Computed values

Q: What does r2SCAN give for ordered GaSb0.5P0.5 (#122)?
A: The lattice thermal conductivity in its best direction at 300 K by the Boltzmann equation in r2SCAN is 28.56 W/(m K).

Task: estimate the r2SCAN result for chalcopyrite BeSiN2 (#122) (temperature: 300).
Answer: lattice thermal conductivity in its best direction at 300 K by the Boltzmann equation in r2SCAN 204.77 W/(m K), mean lattice thermal conductivity with one isotope of each element at 300 K by the Boltzmann equation in r2SCAN 187.19 W/(m K), share of the heat-carrying phonons' scattering that is by four-phonon collisions at 300 K by the Boltzmann equation in r2SCAN 2.0 %, free path beyond which half of the heat is carried at 300 K by the Boltzmann equation in r2SCAN 178.8 nm, lattice thermal conductivity along a at 300 K by the Boltzmann equation in r2SCAN 166.31 W/(m K) and lattice thermal conductivity along b at 300 K by the Boltzmann equation in r2SCAN 166.31 W/(m K)

Task: estimate the r2SCAN result for gamma-BeLi2SiO4.
Answer: lattice thermal conductivity in its best direction at 300 K by the Boltzmann equation in r2SCAN 17.11 W/(m K)

Q: What does r2SCAN give for MoIn6O12 (#148) (temperature: 300)?
A: The lattice thermal conductivity in its best direction at 300 K by the Boltzmann equation in r2SCAN is 2.38 W/(m K), the share of the heat-carrying phonons' scattering that is by four-phonon collisions at 300 K by the Boltzmann equation in r2SCAN is 12.0 %, the free path beyond which half of the heat is carried at 300 K by the Boltzmann equation in r2SCAN is 9.9 nm, the lattice thermal conductivity along a at 300 K by the Boltzmann equation in r2SCAN is 1.97 W/(m K), the lattice thermal conductivity along b at 300 K by the Boltzmann equation in r2SCAN is 1.97 W/(m K) and the lattice thermal conductivity along c at 300 K by the Boltzmann equation in r2SCAN is 2.38 W/(m K).

Task: estimate the r2SCAN result for Cu4SrBaO8 (#65) (temperature: 300).
Answer: lattice thermal conductivity in its best direction at 300 K by the Boltzmann equation in r2SCAN 27.02 W/(m K), mean lattice thermal conductivity with one isotope of each element at 300 K by the Boltzmann equation in r2SCAN 11.73 W/(m K), share of the heat-carrying phonons' scattering that is by four-phonon collisions at 300 K by the Boltzmann equation in r2SCAN 10.4 %, free path beyond which half of the heat is carried at 300 K by the Boltzmann equation in r2SCAN 15.7 nm, lattice thermal conductivity along a at 300 K by the Boltzmann equation in r2SCAN 27.02 W/(m K) and lattice thermal conductivity along b at 300 K by the Boltzmann equation in r2SCAN 4.59 W/(m K)

Task: estimate the r2SCAN+rVV10 result for NbTe3Br (#15) (temperature: 300).
Answer: lattice thermal conductivity in its best direction at 300 K by the Boltzmann equation in r2SCAN 5.19 W/(m K), mean lattice thermal conductivity with one isotope of each element at 300 K by the Boltzmann equation in r2SCAN 2.16 W/(m K), share of the heat-carrying phonons' scattering that is by four-phonon collisions at 300 K by the Boltzmann equation in r2SCAN 8.0 %, free path beyond which half of the heat is carried at 300 K by the Boltzmann equation in r2SCAN 33.3 nm, lattice thermal conductivity along a at 300 K by the Boltzmann equation in r2SCAN 1.58 W/(m K) and lattice thermal conductivity along b at 300 K by the Boltzmann equation in r2SCAN 0.44 W/(m K)

Task: estimate the r2SCAN+rVV10 result for Cs2ZnSnTe4 (Cc).
Answer: lattice thermal conductivity in its best direction at 300 K by the Boltzmann equation in r2SCAN 0.28 W/(m K)

Q: What does r2SCAN+rVV10 give for MgAl2GeN4 (Pmn21) (temperature: 300)?
A: The lattice thermal conductivity in its best direction at 300 K by the Boltzmann equation in r2SCAN is 92.95 W/(m K), the mean lattice thermal conductivity with one isotope of each element at 300 K by the Boltzmann equation in r2SCAN is 99.01 W/(m K), the share of the heat-carrying phonons' scattering that is by four-phonon collisions at 300 K by the Boltzmann equation in r2SCAN is 1.7 %, the free path beyond which half of the heat is carried at 300 K by the Boltzmann equation in r2SCAN is 358.9 nm, the lattice thermal conductivity along a at 300 K by the Boltzmann equation in r2SCAN is 92.58 W/(m K) and the lattice thermal conductivity along b at 300 K by the Boltzmann equation in r2SCAN is 84.79 W/(m K).